Crystal & System & Method & Kinetic energy of the CuCl along the normal (at 186.65 fs) [eV] \\
\hline
initially bare Cu(100), then modified (added Cl: 1.0 per nm²) & recoil ejection of CuCl from the surface, kick along the outward normal to the group CuCl as a whole with ligands that it shared with its neighbours, which has 8 Cu-Cu and 3 Cl-Cu bonds to the surface and whose Cu lies 1.67 Å below the highest atom, 1.01 nm² cell at 0 K, one trajectory after a recoil of 5.193 eV & r2SCAN molecular dynamics & 0.50 \\